Calculated properties

With r²SCAN+rVV10 on rescaled r²SCAN geometries, we obtain for B trapped at a vacancy in V in Im-3m (remark: not checked against measurements; run without spin, though r2SCAN would give the crystal moments) a log₁₀(N_vac/N_host) for a trapped B fraction of 0.5 at T = 100 °C of -33.9, a log₁₀(N_vac/N_host) for a trapped B fraction of 0.5 at T = 400 °C of -19.0 and a log₁₀(N_vac/N_host) for a trapped B fraction of 0.5 at T = 800 °C of -12.1.
Calculations on B trapped at a vacancy of Al in Mo3Al in Pm-3n with r²SCAN+rVV10 on rescaled r²SCAN geometries (remark: not checked against measurements) yield a log₁₀(N_vac/N_host) for a trapped B fraction of 0.5 at T = 100 °C of -63.0, a log₁₀(N_vac/N_host) for a trapped B fraction of 0.5 at T = 400 °C of -35.2 and a log₁₀(N_vac/N_host) for a trapped B fraction of 0.5 at T = 800 °C of -22.3.
With RPBE on rescaled r²SCAN geometries, we obtain for B trapped at a vacancy of Ti in Ti2AlN in P63/mmc (remark: not checked against measurements) a log₁₀(N_vac/N_host) for a trapped B fraction of 0.5 at T = 100 °C of -4.5, a log₁₀(N_vac/N_host) for a trapped B fraction of 0.5 at T = 400 °C of -3.2 and a log₁₀(N_vac/N_host) for a trapped B fraction of 0.5 at T = 800 °C of -2.6.
With r²SCAN+rVV10 on rescaled r²SCAN geometries, we obtain for the V_N–B complex in orthorhombic MoN in Pnma (remark: not checked against measurements) a log₁₀(N_vac/N_host) for a trapped B fraction of 0.5 at T = 100 °C of -60.5, a log₁₀(N_vac/N_host) for a trapped B fraction of 0.5 at T = 400 °C of -33.4 and a log₁₀(N_vac/N_host) for a trapped B fraction of 0.5 at T = 800 °C of -20.9.
With r²SCAN, we obtain for the V_O–B complex in tetragonal IrO2 in P42/mnm (remark: not checked against measurements) a log₁₀(N_vac/N_host) for a trapped B fraction of 0.5 at T = 100 °C of -8.7, a log₁₀(N_vac/N_host) for a trapped B fraction of 0.5 at T = 400 °C of -5.1 and a log₁₀(N_vac/N_host) for a trapped B fraction of 0.5 at T = 800 °C of -3.4.